* bare InP(110), etch step *PH + HBr(g) → Br (on 1 In) + *PH-H (HBr splitting its H-Br bond; once the site has reacted with 1 HBr), 1.47 nm² cell: r2SCAN+rVV10 length of the newly formed P-H bond in the product 1.42 Å